| formula | space group | system | functional | remark | result |
|---|---|---|---|---|---|
| Ru(0001) (clean surface) | - | C atom (in C9H15Pt; bonded to 3 H and Pt; one of 3 alike) of the adsorbed product of the step Pt(MeCp)Me3 → C9H15Pt* + H* (Pt(MeCp)Me3 dissociates at a C-H bond of the ring's methyl), adsorption density 0.99 nm⁻² | r2SCAN ΔSCF on r2SCAN+rVV10 geometries | not checked against measurements; the product may have lower forms; a charge-transfer final state, so the main line may lie higher | C 1s core-level shift (CLS) referenced to C bonded to 3 H and Pt in a free MeCpPtMe3 molecule, with the adsorbate-free substrate's work function added 0.21 eV; final-state (screening) part of the C 1s shift (relative to C bonded to 3 H and Pt in gaseous Pt(MeCp)Me3, after adding the adsorbate-free surface's work function) -2.00 eV |
| Pd + Tl system (two neutral atoms in free space) | - | zero of energy at infinitely separated atoms, lowest electronic state obtained | scalar-relativistic MP2 | not checked against measurements; lacks spin-orbit coupling, which matters here | interaction energy ΔE_int at 1.1 Å 200.4 eV; interaction energy ΔE_int at 1.2 Å 130.7 eV; interaction energy ΔE_int at 1.3 Å 85.73 eV; interaction energy ΔE_int at 1.4 Å 55.34 eV; interaction energy ΔE_int at 1.5 Å 34.82 eV; interaction energy ΔE_int at 1.6 Å 21.36 eV |
| initially bare amorphous HfO2, after replacing 0.8 O per nm² by 2 Br each | - | 1.20 nm² cell | r2SCAN+rVV10 | one patch of a glass that a learned potential made | initial-state mean Bader charge of the surface hafnium atoms that go on to bond 1 added Br 2.68 e; mean net atomic charge (Bader) after modification, surface Hf with 1 added Br neighbors 2.66 e; mean interatomic distance, prior to modification, along the Hf–O back bonds that stay intact, for surface Hf binding 1 added Br 2.149 angstrom; mean bond distance from surface Hf carrying 1 added Br to its back-bonded O neighbours, intact bonds, after modification 2.116 angstrom |
| amorphous phase of InGaZnO4 (3 K/ps quench) | - | H atom (neighbours In at 1.81 Å (which has 4 O), Zn at 1.85 Å (4 O); nearest O at 2.48 and 2.63 Å) at an O vacancy holding two H (charge 0; as two H on metals; the missing O was bonded to 3 Ga; nearest metals Ga at 1.6 Å, Ga at 2.1 Å, Ga at 2.8 Å, Ga at 2.9 Å and Zn at 3.3 Å) | HSE06 on r2SCAN geometries | such values missed their lab check, which had only other elements; a learned potential made the glass; includes a lasting rearrangement of the glass | ²H quadrupole coupling constant C_Q 0.067 MHz; asymmetry parameter of the nuclear quadrupole interaction 0.05 |
| amorphous 3:1:2 indium-gallium-zinc oxide | - | O atom (bonded to 3 In at 2.05 to 2.08 Å), quenched, defect-free, sample ID 2 | HSE06 on r2SCAN geometries | such values missed their lab check; a learned potential made the glass | ¹⁷O C_Q 4.68 MHz |
| an O vacancy with added H near the interface of amorphous HfO2 on amorphous InGa3Zn2O8 | - | 0.7 Å into the amorphous InGa3Zn2O8 from interface 2 | HISS | one site in one model; not checked against measurements | binding energy of H relative to a free H atom (positive if bound), charge state +1 before and after binding 3.38 eV |
| gas-phase dissociative ionization e⁻ + GaF3(OMe2) → GaF3⁺ + Me2O + 2 e⁻ | - | - | B2GP-PLYP-D3(BJ)//ωB97X-D3(BJ) | not checked against measurements | thermodynamic threshold (T = 0 K) 15.41 eV |
| reaction Al(N(CH3)2)3* + TiCpCl3* → Al(N(CH3)2)3Cl* + TiCpCl2* on Al-terminated γ-TiAl(110) | - | - | harmonic transition-state theory on rev-vdW-DF2 | this method missed its lab check on barriers; close to its periodic image, so may depend on the cell's size | common logarithm of the rate constant of the forward reaction in s⁻¹ per site, at 200 °C and unit coverages 4.9; common logarithm of the rate constant of the forward reaction in s⁻¹ per site, at 300 °C and unit coverages 6.0; common logarithm of the rate constant of the forward reaction in s⁻¹ per site, at 400 °C and unit coverages 6.8; log₁₀(k_−1/s⁻¹), reverse step, per site with θ = 1 for each reacting adsorbate, T = 300 °C 0.1 |
| the aqueous reaction CH3C(O)OOH + Ge(OH)(GeH3)2(SiH3) → CH3COOH + Ge(OH)(GeH3)(SiH3)(OGeH3) | - | undissociated molecules at 1 mol/L in pure water, no explicit solvent | PBE0-D3(BJ)/SMD//B3LYP-D4 | checked against only a few measurements | reaction free energy at 25 °C -345.4 kJ mol⁻¹ |
| AlN(0001) slab with a mixed top termination of 75% Al–NH2 and 25% Al–NH3 | - | surface Al atom (bonded to 3 N, and to F of the adsorbate; 2.0 Å below the adsorbate-free surface's top heavy atom) beside reacted F2 (split into HF (with H from the slab, with no bond to the surface) and F (on Al)), adsorption density 1.00 nm⁻² | r2SCAN+rVV10 | the slab has an unscreened polarization field; other products may be lower | distance from Al to its nearest bonded N neighbour 1.87 angstrom; longest Al–N bond length 1.88 angstrom; Al(surface)-F(adsorbate) bond distance 1.73 angstrom |
| diamond cubic Si | Fd-3m | Au on Si's site next to Te on Si's site, net spin 1 μB at charge 0 and 0 μB at charge -1 | r2SCAN + one-dimensional multiphonon theory with HSE06 coupling | the carrier changes its orbital on the way; from an extrapolated curve; other routes probably dominate; such values missed their lab check badly, and real capture can be far faster | σp (direct multiphonon, 300 K, q = -1) 6.9e-23 cm² |
| Ti3AlC(001)/a-HfO2/Ti3AlC(001) stack | - | O atom (bonded to 3 Hf at 2.04 to 2.19 Å and 1 Ti at 2.08 Å; 2.1 Å into the amorphous HfO2 from the electrode's outer plane) in a stack | PBEsol ΔSCF on r2SCAN geometries | atoms' shifts narrowly missed their lab check; one small model of the interface; the stack's own moments are left out; the oxide's binding energies are probably too high | O 1s core-electron binding energy (CEBE) from the Fermi level, with one-line calibration to experiment 531.65 eV |
| amorphous 4:1:1 indium-gallium-zinc oxide | - | O atom (bonded to 3 In and 1 Ga; 2.48 Å from the defect) at an O vacancy (charge 0; the missing O was bonded to 2 In and 2 Ga; nearest metals Ga at 1.5 Å, Ga at 1.7 Å, In at 2.3 Å, In at 2.4 Å and Ga at 3.4 Å) | r²SCAN | not checked against measurements; a learned potential made the glass; the structure isn't a minimum in HSE06; with the core hole its sign may differ | O 1s binding energy shift in the initial-state approximation, relative to the O mean in the pristine film 0.13 eV; O 1s binding energy shift in the initial-state approximation, relative to the same atom without the defect 0.27 eV |
| amorphous 1:3:6 indium-gallium-zinc oxide | - | O atom (bonded to 1 In and 3 Zn; 2.97 Å from the defect) at interstitial H (charge +1; as a hydroxyl; nearest metals Zn at 2.4 Å, Ga at 2.5 Å, Zn at 2.6 Å, Zn at 2.8 Å and Zn at 2.9 Å) | r²SCAN | such values missed their lab check; a learned potential made the glass | ¹⁷O C_Q 3.04 MHz; asymmetry parameter of the nuclear quadrupole interaction 0.11 |
| amorphous SiO2 with 4.1 OH per nm² | - | band of the rock of CH3 bonded to C (the 2nd highest in wavenumber of 3 such; 3 modes per cell) at the reacting site before the step O-H* + O-Hf(NEtMe)3* → (O)2Hf(NEtMe)2* + HNEtMe (earlier: Hf(NEtMe)4 binds at O-H and loses NEtMe as HNEtMe), 1.5 nm² cell | PBEsol | not checked against measurements; one small patch, and a learned potential made the glass | IIR per cell (E ⊥ surface) 26 km/mol |
| alpha-MoO3 | Pnma | interstitial K | DD-RSH-CAM | a lower state may be missing; the carriers may be the host's own; a further charge may be stable; this method missed its lab check | highest stable defect charge state 1 e; minimum stable charge state 0.00 e |
| amorphous In-Ga oxide (In:Ga = 3:1) | - | O atom (bonded to 3 In and 1 Ga; 3.93 Å from the defect) at interstitial H (charge +1; as a hydroxyl; nearest metals In at 2.6 Å, In at 2.6 Å, Ga at 2.8 Å, In at 2.8 Å and In at 3.2 Å) | r²SCAN | not checked against measurements; a learned potential made the glass; includes a lasting rearrangement of the glass; without the cell's charged background, about 0.2 eV higher per unit of positive charge; with the core hole its sign may differ | O 1s binding energy shift in the initial-state approximation, relative to the O mean in the pristine film 0.07 eV; O 1s binding energy shift in the initial-state approximation, relative to the same atom without the defect 0.14 eV |
| fluorinated α-Al2O3(0001) with 10.2 F/nm² | - | ligand transfer F* + Si(CH3)4 → CH3* + SiF(CH3)3, which hands CH3 to a top Al atom (originally bonded to 2 O and 2 F), cell area 1.37 nm² | r2SCAN+rVV10 | the starting site has a lower form | Bader atomic charge of the reacting aluminum atom in the transition-state structure 2.56 e; Bader atomic charge of the reacting fluorine atom in the transition-state structure -0.90 e; Bader atomic charge of the reacting silicon atom in the transition-state structure 2.86 e; Bader atomic charge of the reacting carbon atom in the transition-state structure -0.84 e |
| amorphous 10:1:1 indium-gallium-zinc oxide | - | O atom (bonded to 2 In and 1 Ga; 3.83 Å from the defect) at interstitial H (charge -1; as H on metal; nearest metals In at 1.9 Å, In at 2.3 Å, In at 2.9 Å, Ga at 3.1 Å and Ga at 3.4 Å) | HSE06 on r2SCAN geometries | such values missed their lab check; a learned potential made the glass; usually not the lowest form at this charge | ¹⁷O C_Q 6.18 MHz |
| aqueous conversion of [Hf(C2O4)2(H2O)4] (square antiprismatic, singlet, ligand bound by 4 carboxyl O) to [Hf(C2O4)2(H2O)3] (capped trigonal prismatic, singlet, ligand bound by 4 carboxyl O) | - | balanced by liquid water; ligand, in any protonation state: oxalate | ωB97M-V/SMD//B3LYP-D4 with no outer waters | not checked against measurements | standard ΔG at 25 °C 8.0 kJ mol⁻¹ |
| appearance of B⁺ from gas-phase BH under electron impact (co-products: H + 2 e⁻) | - | - | PBE0-D3(BJ)//ωB97X-D3(BJ) | not checked against measurements | thermodynamic threshold (T = 0 K) 11.99 eV |
| ordered In0.125Al0.875N | Cm | molybdenum substitutional on indium, atomically ordered alloy | r²SCAN | - | nearest-neighbour Mo–N distance, charge state +3 1.86 angstrom; Mo off-site displacement, q = +3 0.05 angstrom; nearest-neighbour Mo–N distance, charge state +2 1.91 angstrom; Mo off-site displacement, q = +2 0.07 angstrom; nearest-neighbour Mo–N distance, charge state +1 1.97 angstrom; Mo off-site displacement, q = +1 0.11 angstrom |
| Gd-doped monoclinic HfO2 (P21/c) with Gd on 12.5% of cation sites and charge-compensating vacancies on 3.12% of O sites | - | -2% biaxial strain relative to the polar phase's (001) plane, lowest-energy orientation for this phase, one Hf28Gd4O62 SQS cell | r2SCAN+rVV10 | not checked against measurements | pseudocubic lattice parameter, shortest axis 4.964 angstrom; intermediate pseudocubic lattice constant 5.151 angstrom; largest of the three pseudocubic cell lengths 5.385 angstrom |
| hydrogen-covered GaN(0001) | - | reaction Al(CH3)3(g) + H* → Al(CH3)2* + CH4(g) (exchange with a surface group; the molecule's C atom bonds to the surface group's H atom, and the rest of the molecule stays on the surface) at a surface Ga atom, three-quarters of the surface atoms H-terminated, A = 1.05 nm² per cell | transition-state theory on rev-vdW-DF2//r2SCAN+rVV10 | not checked against measurements; other bonds change too | decadic logarithm of the rate per available site in 1/s, from the gas phase over the barrier, at 1 Torr and 700 °C -3.5; decadic logarithm of the rate per available site in 1/s, from the gas phase over the barrier, at 1 Torr and 900 °C -2.9; decadic logarithm of the rate per available site in 1/s, from the gas phase over the barrier, at 1 Torr and 1100 °C -2.5 |
| MgO | Fm-3m | N on O's site next to a vacancy of O, charge -1, atom: N with 6 Mg at 2.05 to 2.06 Å, part of the defect | PBEsol ΔSCF on r2SCAN geometries | such values missed their lab check | N 1s core-level binding energy shift relative to substitutional N on the O site in charge state -1 0.01 eV |
| hexagonal close-packed Zn | - | r2SCAN-relaxed structure | r²SCAN | - | Fermi velocity averaged over the Fermi surface 16.4 ×10⁵ m/s |
| gas-phase dissociation GeH2(NMe2) → GeH2 + NMe2 | - | - | PBE0-D3(BJ)//ωB97X-D3(BJ) | not checked against measurements | BDE at 0 K 2.13 eV |
| perovskite compound SrZrO3 | - | (111) film at 0% biaxial strain, space group Pnma, pseudocubic axes a ≤ b ≤ c, single domain at 0 K and fixed strain | PBEsol | not checked against measurements | effective out-of-plane k value over ±1 MV/cm 38.8; induced polarization along the film normal at E = 1 MV/cm 3.35 μC cm⁻²; stored energy density at an out-of-plane field of 1 MV/cm 1.67 J/cm³ |
| 3C-SiC | F-43m | sodium substitutional on carbon | DD-RSH-CAM | this charge state isn't settled | nearest-neighbour Na–Si distance, charge state +3 2.35 angstrom; Na off-site displacement, q = +3 0.96 angstrom; nearest-neighbour Na–Si distance, charge state +2 2.31 angstrom; Na off-site displacement, q = +2 0.93 angstrom; nearest-neighbour Na–Si distance, charge state +1 2.34 angstrom; Na off-site displacement, q = +1 0.95 angstrom |
| amorphous 5:1:6 indium-gallium-zinc oxide | - | Zn atom (bonded to 4 O; 3.81 Å from the defect) at an O vacancy holding one H (charge +1; as H on metal; the missing O was bonded to 2 In and 2 Zn; nearest metals Zn at 2.0 Å, In at 2.3 Å, Zn at 2.4 Å, In at 2.5 Å and Zn at 2.9 Å) | r²SCAN | such values missed their lab check; a learned potential made the glass | C_Q(⁶⁷Zn) 17.2 MHz; asymmetry parameter of the nuclear quadrupole interaction 0.76 |
| Ga dangling bond with two As and one O back-bond near the Al2O3/cation-terminated In0.5Ga0.5As(001) interface | - | 0.5 Å into the In0.5Ga0.5As from interface 2, the lower cation-terminated (001) face of In0.5Ga0.5As against Al2O3, total charge +1, reaction: Ga-H → bare Ga + H in a nearby bond | r2SCAN + harmonic transition-state theory | one path at one site in one model; the bonds that change differ from those named; the products have a lower arrangement; only H's modes are counted, with one too many at the saddle; no tunnelling; not checked against measurements | reverse H/D kinetic isotope effect at 125 °C 1.0; reverse H/D kinetic isotope effect at 400 °C 1.0 |
| the aqueous cleavage of the Ga-O bond of Ga(OH)2(H2O)-OGa(OH)2(H2O) (a cluster model of Ga2O3) by HO2⁻ (keeping its O-O bond) | - | 3 further explicit waters, etchant at 1 mol/L, a path on which the metal first binds the new group | r2SCAN-D4/SMD//B3LYP-D4 | this method missed its lab check; includes the metal's uptake of water; the metal may hold too few waters; forms with a further bridge, which can be much lower, were left out | G(INT3) − G(separated reactants) at 25 °C with the bond intact and a new non-water group bound to the metal -59.2 kJ mol⁻¹; ΔG‡ of TS4 (Ga–O bond scission) measured from the separated reactants at 25 °C -24.1 kJ mol⁻¹; Gibbs energy ΔG of the post-reactive complex relative to the reactants at infinite separation (25 °C) -42.1 kJ mol⁻¹ |